DFT results

Crystal & System & Functional & Shortest bond from adsorbate O to surface Hf [Å] & Shortest bond from adsorbate Ti to surface O [Å] & Largest change in Ti-O bond length on adsorption [Å] & Largest change in C-O bond length on adsorption [Å] \\
\hline
Ti(OiPr)4 adsorbed on bare monoclinic HfO2(-111) & 0.57 intact molecules per nm² & r2SCAN+rVV10 & 2.23 & 1.97 & 0.151 & 0.038 \\